Calculations on acac(ads) + HCOOH(ads) → Hacac(ads) + HCOO(ads) on Ru(0001) (Hacac: acetylacetone (enol), acac: acetylacetonate) with harmonic transition-state theory on RPBE//rev-vdW-DF2 yield a log₁₀(k1/s⁻¹), forward step, per site with θ = 1 for each adsorbed reactant, T = 200 °C of 9.2, a log₁₀(k1/s⁻¹), forward step, per site with θ = 1 for each adsorbed reactant, T = 300 °C of 9.7, a log₁₀(k1/s⁻¹), forward step, per site with θ = 1 for each adsorbed reactant, T = 400 °C of 10.1 and a base-10 logarithm of the per-site reverse rate constant in s⁻¹ at 300 °C and unit coverages of 7.1.